Calculated properties

Ti₂W₃ in #166, +3% biaxial strain in the (0001) plane by hybrid DFT (HSE06) → DOS within ~0.2 eV of E_F 0.823 states/eV per atom, energy difference ΔE with respect to the unstrained lattice 27.29 meV per atom, average in-plane stress (tensile positive) 8.689 GPa
C49 HfSi2 in Cmcm, at 8 GPa by vdW-DF3-opt1 → DOS within ~0.2 eV of E_F 0.208 states/eV per atom
ZnMgPtSb in #216 by r2SCAN+SOC → DOS within ~0.2 eV of E_F 0.470 states/eV per atom, average band velocity magnitude at E_F 7.063 10⁵ m/s
BaPd₂Al in #59 by WC (remark: doubtful) → DOS within ~0.2 eV of E_F 0.413 states/eV per atom
PdAu₂Sn₄ in #166, +3% uniaxial strain along [0001] by DFT (LDA) → DOS within ~0.2 eV of E_F 0.416 states/eV per atom
Mo2PtNi in Pmm2, on the lattice of Mo2PtAg by DFT (r2SCAN) → DOS within ~0.2 eV of E_F 0.843 states/eV per atom, average band velocity magnitude at E_F 3.263 10⁵ m/s, Drude plasma energy ħω_p averaged over directions 4.722 eV, ρ_0λ averaged over transport directions 9.797 10⁻¹⁶ Ω m²
NbZn6Sn in P4/mmm by WC → DOS within ~0.2 eV of E_F 0.399 states/eV per atom
Ti₆InBi in #200 by DFT (PBEsol) → DOS within ~0.2 eV of E_F 1.621 states/eV per atom, Voigt–Reuss–Hill shear modulus 31.79 GPa, Hill-averaged Young's modulus 87.50 GPa, elastic modulus C11 208.6 GPa, elastic modulus C12 72.72 GPa, elastic modulus C44 18.06 GPa